Calculated properties

| Crystal | Symmetry | Case | Theory | Remark | γ_surf [J/m^2] |
|---|---|---|---|---|---|
| orthorhombic InAu2Sb(100) surface | Pmmn, No. 59 | 6.5 Å film | DFT (r2SCAN) | doubtful: it includes the strain energy of another functional's geometry | 0.68 |
| hexagonal ZrAuIn(10-10) surface | P-62m, No. 189 | 18.7 Å film | HISS | doubtful: it includes the strain energy of another functional's geometry | 1.78 |
| hexagonal AuRhO2(10-10) surface | P6_3/mmc, No. 194 | 10.6 Å film | MACE-MPA-0 (machine-learned potential) | - | 0.80 |
| hexagonal Mg3ZnAl3Ge2(10-10) surface | P-62m, No. 189 | 5.8 Å film | r2SCAN+rVV10 | - | 1.03 |
| tetragonal MnNi3(100) surface | I4/mmm, No. 139 | 8.8 Å film | GAM | doubtful: it includes the strain energy of another functional's geometry | 2.05 |
| hexagonal IrAl3(0001) surface | P6_3/mmc, No. 194 | 7.7 Å film | r2SCAN+rVV10 | doubtful: it includes the strain energy of another functional's geometry | 1.74 |
| orthorhombic Hg3SeTe2(010) surface | Imm2, No. 44 | 13.6 Å film | DFT (r2SCAN) | - | 0.14 |
| cubic HfAuCuZn(110) surface | F-43m, No. 216 | 8.9 Å film | PET-OMat-S (machine-learned potential) | - | 1.39 |
| YBiSe | P4/nmm | (100) surface, 4.2 Å film | DFT (PBEsol) | - | 0.36 |
| monoclinic Hf8C2N3(110) surface | C2/m, No. 12 | 11.0 Å film | hybrid DFT (HSE06) | doubtful: it includes the strain energy of another functional's geometry | 2.34 |
| cubic TiNi2Al(110) surface | Fm-3m, No. 225 | 4.1 Å film | MEAM (force field) | - | 1.93 |
| FePdNi4 | C2/m | (110) surface, 12.8 Å film | EAM (force field) | - | 1.90 |